First-principles data

Compound & System & Theory & Remark & EB(Mo 3d5/2) (EF = 0, calibrated to one experimental line) [eV] & XPS chemical shift of Mo 3d5/2 from the substrate component [eV] \\
\hline
bare Mo(110) & surface Mo atom (bonded to 10 Mo, and to Mg of the adsorbate; 0.1 Å below the adsorbate-free surface's top heavy atom) beside intact adsorbed MgCp2, coverage 0.89 per nm² & PBEsol ΔSCF on r²SCAN+rVV10 geometries & its lab check passed, but had no case like this; partly dissociated, with a bond stretched by over 18% & 227.45 & -0.45 \\